Computed values

formula & space group & system & method & remark & electron affinity [eV] \\
\hline
Mo2STe3 & Pmn21 & sheet, 1 layer & mTASK & doubtful & 3.2 \\
Sc2S2Se & Immm, #71 & (100) surface plane, film thickness 11.1 Å & HSE06 & - & 3.6 \\
CsRb4F5 & C2/m & (010) surface, 8.0 Å film & HSE06 & - & 0.6 \\
huanzalaite (WMgO4) & - & (001) surface plane, film thickness 9.9 Å & PBEsol & - & 4.0 \\
Pb3TeO4I2 & Amm2, #38 & (010) surface plane, film thickness 5.7 Å & r2SCAN+rVV10 & - & 4.2 \\
VK2Br6 & C2/m, #12 & (001) surface plane, film thickness 11.8 Å & HSE06 & - & 5.0 \\
Tl2Na3Br5 & C2/m, #12 & (100) surface plane, film thickness 18.9 Å & mBEEF & - & 2.9 \\
ordered Mg0.5Cd0.25Hg0.25Te & P3m1, #156 & (11-20) surface plane, film thickness 11.4 Å & vdW-DF2 & - & 3.8 \\